W10GeSi5 (C2, monoclinic), Cu(Si) (next to 2 Ge and 8 W), 1/10 substitution / r²SCAN / substitution energy: 0.0 eV
BiAlNi2Ti2 (I-42d, tetragonal) / r²SCAN / mean electron mass: 0.79 m_e
AgPdY2 (P4/mmm, tetragonal), Va(Pd)⁰, 32-atom cell, chemical potentials of the pure elements / HSE (remark: doubtful: it includes the strain energy of another functional's geometry) / defect formation energy: 2.5 eV
Co2CsS2(100) surface (I4/mmm, tetragonal), d_slab = 3.7 Å / vdW-DF-cx+SOC / density of states within about 0.2 eV of the Fermi level: 0.926 states/eV per atom / largest spin moment on one atom: 0.406 μB / largest orbital moment on one atom, in size: 0.056 μB